With rev-vdW-DF2 with spin-orbit coupling, we obtain for monolayer InSe on a polar monolayer of α-In2Se3-type Al2Te3 (1×1 on 1×1 cells, the polar layer strained to fit, as the polar layer's dipole switches from away from InSe to toward it) (remark: not checked against measurements; rough, as the gap is nearly or fully closed) a relative electrostatic potential shift ΔV_avg (InSe atomic-site average minus polar-layer atomic-site average) of 1.005 V.